Computed values

Si<sub>7</sub>C in I-42m, at 7.5 GPa
functional: DFT-r2SCAN
lattice constant a: 5.076 Å
unit cell dimension c: 10.05 Å
density ρ: 2.675 g/cm3
mean distance to the closest neighbouring atom: 2.055 Å
shortest Si–neighbor distance in the first coordination shell: 1.908 Å
longest center-to-vertex distance in the Si coordination polyhedron: 2.351 Å

MgTiIr<sub>2</sub> in Fm-3m
functional: DFT-r2SCAN
lattice constant a: 6.156 Å
density ρ: 13.00 g/cm3
mean distance to the closest neighbouring atom: 2.666 Å

Ti<sub>5</sub>MoCo<sub>4</sub> in P4/mmm, +0.75% biaxial strain in the (110) plane
functional: DFT-r2SCAN
lattice constant a: 3.029 Å
unit cell dimension c: 14.76 Å
density ρ: 7.003 g/cm3
mean distance to the closest neighbouring atom: 2.569 Å
shortest Co–neighbor distance in the first coordination shell: 2.526 Å
longest center-to-vertex distance in the Co coordination polyhedron: 3.141 Å

Ti<sub>10</sub>CdIn in C2/m, -3% uniaxial strain along [100]
functional: DFT-r2SCAN
lattice constant a: 8.107 Å
lattice parameter b: 8.372 Å
unit cell dimension c: 6.561 Å
density ρ: 5.535 g/cm3
mean distance to the closest neighbouring atom: 2.853 Å
shortest Cd–neighbor distance in the first coordination shell: 2.913 Å